the reaction Al(C2H5)3F* → Al(C2H5)3* + F* on Al-terminated RuAl(100)
functional: harmonic transition-state theory on r2SCAN+rVV10//rev-vdW-DF2
remark: the same calculation in rev-vdW-DF2 missed its lab check on barriers; only an estimate, as no saddle converged
log10 of the rate constant of the forward reaction in s⁻¹ at 200 °C: 5.8
log10 of the rate constant of the forward reaction in s⁻¹ at 300 °C: 6.6
log10 of the rate constant of the forward reaction in s⁻¹ at 400 °C: 7.2
common logarithm of the rate constant of the back reaction in s⁻¹ per site, at 300 °C and unit coverages: 8.4

amorphous Al2O3 bearing 7.2 OH per nm², with adsorbed NH, coverage 0.90 per nm², reacted: NH2 (with H from the surface, on O)
functional: HSE06-D3//r2SCAN+rVV10
remark: not checked against measurements; one small patch, and a learned potential made the glass; the surface is metastable, as it has a lower form; other products may be lower
reaction energy for chemisorption from the gas, with reaction at the surface (negative = exothermic): -2.20 eV

[Fe(H2O)6]³⁺ + C2H2N3⁻ ⇌ [Fe(C2H3N3)(OH)(H2O)4]²⁺ + H2O in water, ligand, in any protonation state: 1,2,4-triazole
functional: r2SCAN-D4/SMD//B3LYP-D4 with 12 explicit outer waters
remark: the same calculation in ωB97M-V/SMD missed its lab check; the method's mean absolute error on like measurements is 1.9 log units
log stability constant (log₁₀ K) at 25 °C: 8.2

reaction TiCp(NH)Cl2* → TiCpCl2* + NH* on N/Ti-terminated TiN(100)
functional: optB88-vdW//rev-vdW-DF2
remark: this method puts whole depositions too far uphill
ΔEr (each adsorbed species calculated separately): 0.60 eV

acetone adsorbed on α-cristobalite SiO2(101) with 2.4 OSiMe3 and 2.4 OH per nm², coverage 0.61 per nm², reacted: C4H9O (with CH3 from the surface, on Si)
functional: r2SCAN+rVV10
remark: not checked against measurements; one of several forms of this termination; other products may be lower
reaction energy for chemisorption from the gas, with reaction at the surface (negative = exothermic): -1.80 eV

decomposition of surface-bound CH2CH to surface-bound C2H2 and hydrogen adatom on Co(0001)
functional: optB88-vdW//rev-vdW-DF2
remark: not checked against measurements
ΔEr (each adsorbed species calculated separately): -0.68 eV

freestanding Hf0.5Zr0.5O2 membrane with (112) faces and 8 cation layers, derived from the tetragonal P42/nmc polymorph, indexed on a 3.6 × 3.6 × 5.2 Å cell, Hf and Zr in alternate planes, with 1 H2O taken up on each face per 37 Å² cell
functional: PBEsol on r2SCAN+rVV10 geometries
remark: the same calculation in r2SCAN+rVV10 missed its lab check; it may have no barrier to the lower form; only metastable
surface energy γ (mean of both faces, relative to the crystal and free H2O at 0 K): 0.62 J m⁻²

w-AlN, stress-free
functional: GGA-PBEsol
clamped static relative permittivity perpendicular to the c axis: 8.24
static relative permittivity εr along c at constant strain: 9.79